- a-SiBCN (8 at.% H, Si28B24N54C8H10 supercell), reaction B-N + H2O → B-OH + H-N of one molecule with one B-N bond, one bond chosen as representative, 1.43 Å long, coordination 3 N at the attacked B and 3 B at the leaving N, angles to the bond at that N 111° and 123°: r2SCAN+rVV10 (remark: this method missed its lab check on reaction energies; the glass is a bond-switching model; this glass's gap and easiest reactions may be those of defects; the attacked bond doesn't fully break) ΔG of reaction at 25 °C, 1 bar per gas 0.82 eV, ΔG of reaction at 400 °C, 1 bar per gas 1.46 eV, ΔG of reaction at 900 °C, 1 bar per gas 2.28 eV
- borophosphosilicate glass (BPSG) with 3 B and 2 P atoms per 14 Si atoms (Si28B6P4O75 cell), reaction P=O + NH3 → P(NH2)-OH of one molecule with one P=O bond, at one 1.45 Å bond picked for a low transition state, with the attacked P bonded to O at 1.45, O at 1.56, O at 1.57 and O at 1.58 Å, and the double bond's O to P at 1.45 Å, the 2nd of 2 such: r2SCAN+rVV10 (remark: this method missed its lab check on reaction energies; the glass is a bond-switching model) ΔG of reaction at 25 °C, 1 bar per gas 0.90 eV, ΔG of reaction at 400 °C, 1 bar per gas 1.50 eV, ΔG of reaction at 900 °C, 1 bar per gas 2.26 eV
- a-SiCN:H (39 at.% H, Si36N22C28H54), reaction Si-CH3 + HF → Si-F + CH4 of one molecule with one Si-CH3 bond, for one 1.86 Å Si–C bond selected for low transition-state energy, attacked Si coordinated by 2 N and 2 C, leaving C by 3 H and 1 Si, at 110°, 111° and 112° to the breaking bond: r2SCAN+rVV10 (remark: this method missed its lab check on reaction energies; the glass is a bond-switching model) Gibbs free energy of reaction at 25 °C with the byproduct released to the gas phase and each gas at 1 bar -1.53 eV, Gibbs free energy of reaction at 400 °C with the byproduct released to the gas phase and each gas at 1 bar -1.50 eV, Gibbs free energy of reaction at 900 °C with the byproduct released to the gas phase and each gas at 1 bar -1.43 eV
- amorphous SiO2 of ordinary density, built by bond switching, reaction Si-O + NH3 → Si-NH2 + H-O of one molecule with one Si-O bond, at one 1.64 Å bond picked for a low product, with the attacked Si bonded to 4 O, and the leaving O to 2 Si at an angle of 143° to the bond: r2SCAN+rVV10 (remark: this method missed its lab check on reaction energies; the glass is a bond-switching model) ΔG of reaction at 25 °C, 1 bar per gas 0.12 eV, ΔG of reaction at 400 °C, 1 bar per gas 0.75 eV, ΔG of reaction at 900 °C, 1 bar per gas 1.54 eV
- non-crystalline ZrO2, reaction Zr-O + HCl → Zr-Cl + H-O of one molecule with one Zr-O bond, one scissile bond of 2 Å selected for a low-lying transition state, with 6 O around the target Zr and 2 Zr around the leaving O, whose other bond is at 146° to it: r2SCAN+rVV10 (remark: this method missed its lab check on reaction energies; a learned potential made the glass; other bonds change too; the search is unsure in glasses with a metal; the molecule falls apart with next to no barrier; the attacked bond doesn't fully break) ΔG of reaction at 25 °C, 1 bar per gas 0.14 eV, ΔG of reaction at 400 °C, 1 bar per gas 0.77 eV, ΔG of reaction at 900 °C, 1 bar per gas 1.58 eV
- non-crystalline Zn2SiO4, reaction Zn-O + H2O → Zn-OH + H-O of one molecule with one Zn-O bond, single representative site, r(Zn–O) = 1.9 Å, 4 O on the attacked Zn, 1 Si + 2 Zn on the leaving O, angles to the bond 113°/119°: r2SCAN+rVV10 (remark: this method missed its lab check on reaction energies; a learned potential made the glass; other bonds change too; the search is unsure in glasses with a metal; the attacked bond doesn't fully break; includes a lasting rearrangement of the glass) ΔG of reaction at 25 °C, 1 bar per gas 1.20 eV, ΔG of reaction at 400 °C, 1 bar per gas 1.83 eV, ΔG of reaction at 900 °C, 1 bar per gas 2.64 eV
- amorphous Si40O70 cell representing SiOₓ at x = 1.75, reaction Si-Si + H2O → Si-OH + H-Si of one molecule with one Si-Si bond, at one 2.32 Å bond picked for a low transition state and as typical, with the attacked Si bonded to 3 O and 1 Si, and the leaving Si to 3 O and 1 Si at angles of 103°, 111° and 119° to the bond: r2SCAN+rVV10 (remark: this method missed its lab check on reaction energies; the glass is a bond-switching model; other bonds change too) ΔG of reaction at 25 °C, 1 bar per gas 0.09 eV, ΔG of reaction at 400 °C, 1 bar per gas 0.76 eV, ΔG of reaction at 900 °C, 1 bar per gas 1.63 eV
- a-SiOCN (11 at.% H, Si40O40N18C10H14 supercell), reaction Si-N + NH3 → Si-NH2 + H-N of one molecule with one Si-N bond, at one 1.75 Å bond picked for a low transition state and for a low product, with the attacked Si bonded to 2 O and 2 N, and the leaving N to 3 Si at angles of 125° and 126° to the bond: r2SCAN+rVV10 (remark: this method missed its lab check on reaction energies; the glass is a bond-switching model) ΔG of reaction at 25 °C, 1 bar per gas -0.57 eV, ΔG of reaction at 400 °C, 1 bar per gas 0.01 eV, ΔG of reaction at 900 °C, 1 bar per gas 0.71 eV
- non-crystalline HfO2, reaction Hf-O + H2 → Hf-H + H-O of one molecule with one Hf-O bond, one bond selected for low E_product, r = 1.91 Å, θ(Hf–O–Hf) = 140°, nearest neighbors of attacked Hf: 6 O, of leaving O: 2 Hf: r2SCAN+rVV10 (remark: this method missed its lab check on reaction energies; a learned potential made the glass; the search is unsure in glasses with a metal; the attacked bond doesn't fully break) ΔG of reaction at 25 °C, 1 bar per gas 0.69 eV, ΔG of reaction at 400 °C, 1 bar per gas 1.22 eV, ΔG of reaction at 900 °C, 1 bar per gas 1.94 eV
- non-crystalline GeSe2, reaction Se-Se + HF → Se-F + H-Se of one molecule with one Se-Se bond, at one 2.41 Å bond picked for a low transition state and for a low product, with the attacked Se bonded to 1 Ge and 1 Se, and the leaving Se to 1 Ge and 1 Se at an angle of 86° to the bond: r2SCAN+rVV10 (remark: this method missed its lab check on reaction energies; a learned potential made the glass) ΔG of reaction at 25 °C, 1 bar per gas 1.13 eV, ΔG of reaction at 400 °C, 1 bar per gas 1.66 eV, ΔG of reaction at 900 °C, 1 bar per gas 2.32 eV
- hydrogenated amorphous silicon carbonitride (SiCN:H) with 21% H (modelled as Si46N32C26H28), reaction Si-N + HF → Si-F + H-N of one molecule with one Si-N bond, at one 1.79 Å bond picked as typical, with the attacked Si bonded to 3 N and 1 C, and the leaving N to 3 Si at angles of 116° and 120° to the bond: r2SCAN+rVV10 (remark: this method missed its lab check on reaction energies; the glass is a bond-switching model; this glass's gap and easiest reactions may be those of defects; the attacked bond doesn't fully break) ΔG of reaction at 25 °C, 1 bar per gas 0.28 eV, ΔG of reaction at 400 °C, 1 bar per gas 0.89 eV, ΔG of reaction at 900 °C, 1 bar per gas 1.69 eV
- hydrogenated a-SiC containing 42 atom % H (Si40C44H60 supercell), reaction Si-H + H2 → Si-H + H2 of one molecule with one Si-H bond, at one 1.49 Å Si–H bond selected for a low transition-state energy, attacked Si coordinated by 1 H and 3 C, leaving H by 1 Si: r2SCAN+rVV10 (remark: this method missed its lab check on reaction energies; the glass is a bond-switching model; an exchange, so it measures only a rearrangement of the glass) Gibbs free energy of reaction at 25 °C with the byproduct released to the gas phase and each gas at 1 bar 0.00 eV, Gibbs free energy of reaction at 400 °C with the byproduct released to the gas phase and each gas at 1 bar 0.00 eV, Gibbs free energy of reaction at 900 °C with the byproduct released to the gas phase and each gas at 1 bar 0.00 eV
- sp²-bonded amorphous BN, reaction B-N + H2 → B-H + H-N of one molecule with one B-N bond, single site chosen for a low-energy TS and product: bond length 1.51 Å, B under attack bound to 3 N, departing N bound to 3 B with angles of 105° and 135° to that bond: r2SCAN+rVV10 (remark: this method missed its lab check on reaction energies; the glass is a bond-switching model) ΔG of reaction at 25 °C, 1 bar per gas -1.95 eV, ΔG of reaction at 400 °C, 1 bar per gas -1.46 eV, ΔG of reaction at 900 °C, 1 bar per gas -0.79 eV
- non-crystalline MgSiO3, reaction Si-O + NH3 → Si-NH2 + H-O of one molecule with one Si-O bond, for one 1.62 Å bond taken as typical, with O (coordinated to 1 Si and 3 Mg, at 80°, 128° and 139° to the bond) displaced from the attacked Si (4-fold coordinated by O): r2SCAN+rVV10 (remark: this method missed its lab check on reaction energies; a learned potential made the glass; other bonds change too; the search is unsure in glasses with a metal; includes a settling of the glass itself; counted from a lower form of the glass) ΔG of reaction at 25 °C, 1 bar per gas 2.33 eV, ΔG of reaction at 400 °C, 1 bar per gas 3.00 eV, ΔG of reaction at 900 °C, 1 bar per gas 3.85 eV
- non-crystalline Ta2O5, reaction Ta-O + HF → Ta-F + H-O of one molecule with one Ta-O bond, one bond selected for low E_product, r = 1.89 Å, θ(Ta–O–Ta) = 151°, nearest neighbors of attacked Ta: 6 O, of leaving O: 2 Ta: r2SCAN+rVV10 (remark: this method missed its lab check on reaction energies; a learned potential made the glass; other bonds change too; the search is unsure in glasses with a metal; the molecule splits at another bond first; the attacked bond doesn't fully break) ΔG of reaction at 25 °C, 1 bar per gas -0.88 eV, ΔG of reaction at 400 °C, 1 bar per gas -0.29 eV, ΔG of reaction at 900 °C, 1 bar per gas 0.49 eV
- amorphous SiO2 containing one OH for every six silicon atoms (simulated as Si36O75H6), reaction Si-O + HF → Si-F + H-O of one molecule with one Si-O bond, one scissile bond of 1.61 Å selected for a low-lying transition state, with 4 O around the target Si and 2 Si around the leaving O, whose other bond is at 130° to it: r2SCAN+rVV10 (remark: this method missed its lab check on reaction energies; the glass is a bond-switching model; the attacked bond doesn't fully break) ΔG of reaction at 25 °C, 1 bar per gas 0.69 eV, ΔG of reaction at 400 °C, 1 bar per gas 1.26 eV, ΔG of reaction at 900 °C, 1 bar per gas 2.00 eV
- non-crystalline AlN, reaction Al-N + HBr → Al-Br + H-N of one molecule with one Al-N bond, at one 2.06 Å bond picked as typical, with the attacked Al bonded to 4 N, and the leaving N to 5 Al at angles of 90°, 96°, 110° and 154° to the bond: r2SCAN+rVV10 (remark: this method missed its lab check on reaction energies; a learned potential made the glass; other bonds change too; the search is unsure in glasses with a metal; the molecule falls apart with no barrier; the attacked bond doesn't fully break; includes a lasting rearrangement of the glass) ΔG of reaction at 25 °C, 1 bar per gas 4.15 eV, ΔG of reaction at 400 °C, 1 bar per gas 4.79 eV, ΔG of reaction at 900 °C, 1 bar per gas 5.62 eV
- methylated silica glass (SiCOH) with equal numbers of methyl groups and Si atoms (simulation cell Si22C22O33H66), reaction Si-O + HCl → Si-Cl + H-O of one molecule with one Si-O bond, site selected as typical, Si–O distance 1.63 Å, first shell of 3 O and 1 C for the attacked Si and 2 Si for the leaving O, Si–O–Si = 133°: r2SCAN+rVV10 (remark: this method missed its lab check on reaction energies; the glass is a bond-switching model) ΔG of reaction at 25 °C, 1 bar per gas 0.87 eV, ΔG of reaction at 400 °C, 1 bar per gas 1.43 eV, ΔG of reaction at 900 °C, 1 bar per gas 2.14 eV
- non-crystalline TiO2, reaction Ti-O + H2 → Ti-H + H-O of one molecule with one Ti-O bond, one typical site: 2.22 Å bond, attacked Ti with 6 O neighbors, leaving O with 4 Ti neighbors, angles to the bond 101°, 109° and 141°: r2SCAN+rVV10 (remark: this method missed its lab check on reaction energies; a learned potential made the glass; other bonds change too; the search is unsure in glasses with a metal; reducing the cations instead may be far more favourable; includes a lasting rearrangement of the glass) ΔG of reaction at 25 °C, 1 bar per gas 2.31 eV, ΔG of reaction at 400 °C, 1 bar per gas 2.83 eV, ΔG of reaction at 900 °C, 1 bar per gas 3.52 eV
- organosilicate glass (SiCOH) with CH2 as a quarter of its bridges (modelled as Si32C16O48H32), reaction Si-O + HF → Si-F + H-O of one molecule with one Si-O bond, at one 1.63 Å bond picked as typical, with the attacked Si bonded to 4 O, and the leaving O to 2 Si at an angle of 128° to the bond: r2SCAN+rVV10 (remark: this method missed its lab check on reaction energies; the glass is a bond-switching model) ΔG of reaction at 25 °C, 1 bar per gas 0.85 eV, ΔG of reaction at 400 °C, 1 bar per gas 1.41 eV, ΔG of reaction at 900 °C, 1 bar per gas 2.14 eV
- phosphosilicate glass with one P to eight Si (modelled as Si32P4O74), reaction Si-O + NH3 → Si-NH2 + H-O of one molecule with one Si-O bond, at one 1.62 Å bond picked as typical, with the attacked Si bonded to 4 O, and the leaving O to 2 Si at an angle of 131° to the bond: r2SCAN+rVV10 (remark: this method missed its lab check on reaction energies; the glass is a bond-switching model) ΔG of reaction at 25 °C, 1 bar per gas 1.49 eV, ΔG of reaction at 400 °C, 1 bar per gas 2.12 eV, ΔG of reaction at 900 °C, 1 bar per gas 2.93 eV
- H-free amorphous silicon oxycarbide with 9 at.% C (Si42C10O64 model), reaction Si-C + H2O → Si-OH + H-C of one molecule with one Si-C bond, Si–C 1.89 Å, one bond taken as typical, target Si linked to 2 O and 2 C, outgoing C linked to 4 Si at 84°/103°/112° to the bond: r2SCAN+rVV10 (remark: this method missed its lab check on reaction energies; the glass is a bond-switching model) ΔG of reaction at 25 °C, 1 bar per gas 0.31 eV, ΔG of reaction at 400 °C, 1 bar per gas 1.00 eV, ΔG of reaction at 900 °C, 1 bar per gas 1.88 eV
- non-crystalline SrTiO3, reaction Ti-O + H2O → Ti-OH + H-O of one molecule with one Ti-O bond, for one 1.83 Å bond taken as typical, with O (coordinated to 2 Ti and 2 Sr, at 90°, 94° and 129° to the bond) displaced from the attacked Ti (5-fold coordinated by O): r2SCAN+rVV10 (remark: this method missed its lab check on reaction energies; a learned potential made the glass; other bonds change too; the search is unsure in glasses with a metal; the attacked bond doesn't fully break) ΔG of reaction at 25 °C, 1 bar per gas 0.30 eV, ΔG of reaction at 400 °C, 1 bar per gas 0.94 eV, ΔG of reaction at 900 °C, 1 bar per gas 1.76 eV
- amorphous carbon-doped silicon oxide (SiCOH) with a methyl/Si molar ratio of two thirds (represented by Si27C18O45H54), reaction Si-O + NH3 → Si-NH2 + H-O of one molecule with one Si-O bond, site selected as typical, Si–O distance 1.63 Å, first shell of 3 O and 1 C for the attacked Si and 2 Si for the leaving O, Si–O–Si = 148°: r2SCAN+rVV10 (remark: this method missed its lab check on reaction energies; the glass is a bond-switching model) ΔG of reaction at 25 °C, 1 bar per gas 1.08 eV, ΔG of reaction at 400 °C, 1 bar per gas 1.65 eV, ΔG of reaction at 900 °C, 1 bar per gas 2.36 eV